Calculated properties

| crystal | system | theory | remark | result |
|---|---|---|---|---|
| bare TiN(100) surface | MoF6 adsorbed on a full inhibitor layer of butanal (bound by butanal → C4H7O* + ½ H2; 5.6 per nm²), cell footprint 1.78 nm² | transition-state theory on rev-vdW-DF2//r2SCAN+rVV10 | not checked against measurements; it binds more strongly between the inhibitors; the adsorbed precursor is ionized, so this holds only at about one per cell; with estimated vibrations | Arrhenius activation energy of molecular desorption at 400 °C 0.94 eV; log10 of the rate coefficient for molecular desorption in s⁻¹ at 250 °C 6.2; log10 of the rate coefficient for molecular desorption in s⁻¹ at 400 °C 8.3; log10 of the rate coefficient for molecular desorption in s⁻¹ at 550 °C 9.5 |
| non-crystalline Al₂O₃ with 7.2 surface OH groups per square nanometer | GeCl4 adsorbed, cell footprint 1.11 nm² | transition-state theory on HSE06-D3(BJ)//r2SCAN+rVV10 | not checked against measurements; includes a surface proton's move; one patch of a glass that a learned potential made; the slab has a lower form | Arrhenius activation energy of molecular desorption at 250 °C 0.88 eV; log10 of the rate coefficient for molecular desorption in s⁻¹ at 150 °C 6.6; log10 of the rate coefficient for molecular desorption in s⁻¹ at 250 °C 8.6; log10 of the rate coefficient for molecular desorption in s⁻¹ at 350 °C 10.0; log10 of the rate coefficient for molecular desorption in s⁻¹ at 450 °C 10.9 |
| bare Mo(110) | bis(cyclopentadienyl)dihydridomolybdenum adsorbed on a full inhibitor layer of bis(dimethylamino)dimethylsilane (bound by SiMe2(NMe2)2 → SiC6H17N2* + ½ H2; 2.0 per nm²), less one molecule per cell,, 1.54 nm² cell | transition-state theory on r2SCAN+rVV10 | not checked against measurements; with estimated vibrations | Arrhenius activation energy of molecular desorption at 250 °C 2.40 eV; lg(A/s⁻¹) for desorption of the undissociated molecule, T = 250 °C 18.5; log10 of the rate coefficient for molecular desorption in s⁻¹ at 150 °C -10.2; log10 of the rate coefficient for molecular desorption in s⁻¹ at 250 °C -4.7; log10 of the rate coefficient for molecular desorption in s⁻¹ at 350 °C -1.0 |
| amorphous SiO2 with 4.1 OH per nm² | MoO2Cl2 adsorbed on a full inhibitor layer of acetic acid (bound by AcOH + OH* → C2H3O2* + H2O; 3.4 per nm²), less one molecule per cell,, 1.45 nm² cell | transition-state theory on rev-vdW-DF2//r2SCAN+rVV10 | not checked against measurements; one patch of a glass that a learned potential made; the slab has a lower form; with estimated vibrations | Arrhenius activation energy of molecular desorption at 400 °C 0.63 eV; log10 of the rate coefficient for molecular desorption in s⁻¹ at 250 °C 11.6; log10 of the rate coefficient for molecular desorption in s⁻¹ at 400 °C 12.9 |